First-principles data

At the DFT-LDA level, tetragonal (P42/nmc) Hf0.5Zr0.5O2 with Ge on 6.25% of the cation sites (clamped to the polar phase's (111) plane at -2% biaxial strain, in its own lowest orientation, one quasi-random Hf15Zr15Ge2O64 cell) (remark: not checked against measurements; the tetragonal cell is distorted, and is tetragonal only on average) shows a shortest cell edge in the pseudocubic setting of 5.010 Å, an intermediate-length cell edge in the pseudocubic setting of 5.016 Å and a longest cell edge in the pseudocubic setting of 5.140 Å.